Simulation summary

the reaction Mo(cyclo[C(CH2)CHCHCHCHCH])(PhMe)* → Mo(PhMe)* + cyclo[C(CH2)CHCHCHCHCH]* on Mo(110) precovered with 9.1 O per nm² (1.75 nm² cell) was studied in harmonic transition-state theory on RPBE//rev-vdW-DF2 (remark: the saddle has no imaginary mode on a rigid slab; the saddle is mainly another motion than the bond's breaking), where its log10 of the forward rate constant in s⁻¹ (200 °C) equals 10.5, its log10 of the forward rate constant in s⁻¹ (300 °C) equals 10.9, its log10 of the forward rate constant in s⁻¹ (400 °C) equals 11.1 and its log10 of the backward rate constant in s⁻¹ (300 °C, per site at unit coverages) equals 2.6.

Within HSE06, Mn at an interstitial site (Mn_i) in cubic boron monophosphide (remark: a lower state may be missing; less sure for a partly filled d or f shell; this method missed its lab check) is found to have a transition level above valence band (+1/0) of 1.00 eV, a transition level below conduction band (+1/0) of 0.96 eV, a transition level above valence band (0/-1) of 1.72 eV and a transition level below conduction band (0/-1) of 0.24 eV.

Within RPBE+D4, O diffusion in Ru (bulk) (remark: the same calculation in r2SCAN missed its lab check) is found to have an activation energy including any defect formation of 0.96 eV.

the reaction chd* → cyclo[CH2CHCHCHCHCH]* + H* on Ir(111) precovered with 1.9 (EtCp) per nm² (1.61 nm² cell, chd: 1,3-cyclohexadiene) was studied in harmonic transition-state theory on optB88-vdW//rev-vdW-DF2 (remark: the same calculation in rev-vdW-DF2 missed its lab check on clean surfaces' barriers; any barrier to entering the layer is left out; may be too fast, as any rise to the separated fragments isn't counted), where its log10 of the reaction probability per collision from the gas (300 °C, if the layer doesn't block it) equals 0.0.

Within HSE06, the N-Zn pair (N_O–Zn_Sn) in rutile tin(IV) oxide (P42/mnm, #136) (charge -2, spin 1/2, about C2v symmetry, nucleus: Sn with 6 O at 2.02 to 2.07 Å, 4.72 Å from the atom with the most spin) (remark: the isotropic part lacks core polarization) is found to have an isotropic ¹¹⁹Sn hyperfine coupling a of 41.5 MHz and an axial ¹¹⁹Sn hyperfine coupling b (A∥ = a + 2b) of 0.85 MHz.

Within rev-vdW-DF2, the reaction Si2H6* → 2 SiH3* on Ni/Si-terminated NiSi(111) precovered with 1.9 Me-amd per nm² (1.54 nm² cell, Me-amd: N,N'-dimethylacetamidinate) (remark: not checked against measurements; an adsorbed state may be short-lived; the layer rearranges into a higher form than its reference, and a lower one may exist; the search may have missed a lower arrangement of the layer) is found to have a reaction energy (each species adsorbed separately) of -1.01 eV.

InGaZnO4 (space group R3m) doped with 3.1×10²¹ cm⁻³ Sb on 25% of the Ga sites (layered Ga/Zn ordering, periodically repeated neutral impurities of C_s symmetry, r2SCAN lattice of the pure host crystal, spin-orbit coupling not included) was studied in LAK on r2SCAN geometries (remark: not checked against measurements), where its mean energy of the Sb p level in the conduction band (above the valence band edge) equals 3.86 eV, its bottom of the Sb p level in the conduction band (above the valence band edge) equals 3.15 eV, its top of the Sb p level in the conduction band (above the valence band edge) equals 4.67 eV, its filling of the Sb p level in the conduction band equals 0.0 % and its share on Sb of the Sb p level in the conduction band equals 37 %.

Within PBEsol, Zr adatom at a close-packed Ta(110) step is found to have an energy at the step's foot relative to the terrace of -1.261 eV.